DFT results

Crystal & Space group & Functional & Effective mass of electrons [m₀] \\
\hline
AgBr₆InRb₂ & #14 & r²SCAN+rVV10 & 0.38 \\